Computed values

When a (100)-oriented In$_{3}$As$_{2}$Sb surface (I$\bar{4}$m2) (4.4 Å film) is calculated with DFT-LDA, the electron affinity is 3.94 eV.
We ran optB88-vdW on a (010)-oriented beta-PtI$_{2}$ surface (P2$_{1}$/c) (12.8 Å film) and found that its electron affinity is 5.37 eV.
When the (010) surface of GaAl3PAs3 (Cm) (10.0 Å film) is calculated with HSE06@PBE, the electron affinity is 4.21 eV.
When a (001)-oriented BaSiN$_{2}$ surface (Cmce) (11.5 Å film) is calculated with GGA-PBE, the electron affinity is 1.25 eV.
When a sheet of MoWSTe$_{3}$ (Cm) (3 layers) is calculated with vdW-DF-cx (remark: doubtful), the electron affinity is 4.81 eV.
We ran RPBE on a (100)-oriented AlGaS$_{3}$ surface (C2/m) (22.7 Å film) and found that its electron affinity is 4.43 eV.
When a sheet of HfSSe (P3m1) (4 layers) is calculated with PBE+D3(BJ), the electron affinity is 5.10 eV.
We ran PBE+D3(BJ) on the (11-20) surface of Ga2Al3As4Sb (R3m) (6.2 Å film) and found that its electron affinity is 4.74 eV.
When Fe replacing Cr in a sheet of CrSiTe$_{3}$ (1 in 6) is calculated with HSEsol, the electron affinity is 4.58 eV.
When a (10$\bar{1}$0)-oriented CsNiCl3-type CdCsBr$_{3}$ surface (13.2 Å film) is calculated with r²SCAN, the electron affinity is 2.36 eV.
We ran r²SCAN on the (010) surface of InGa4P5 (Cm) (3.9 Å film) and found that its electron affinity is 3.62 eV.
When a (010)-oriented Al$_{4}$AsSb$_{3}$ surface (Cm) (10.7 Å film) is calculated with DFT-LDA, the electron affinity is 4.56 eV.
When the (0001) surface of ilmenite-type ZnSnO3 (R-3) (14.0 Å film) is calculated with PBE+D3, the electron affinity is 4.78 eV.
We ran GGA-PBE on the (010) surface of TaNbO5 (P21/m) (9.6 Å film) and found that its electron affinity is 4.10 eV.
We ran GGA-PBE on a (111)-oriented diamond-cubic Ge surface (Fd$\bar{3}$m) (19.7 Å film, hydrogen-capped) and found that its electron affinity is 3.84 eV.
We ran GGA-PBE on a (11$\bar{2}$0)-oriented GaInNAs surface (P3m1) (5.6 Å film) and found that its electron affinity is 4.56 eV.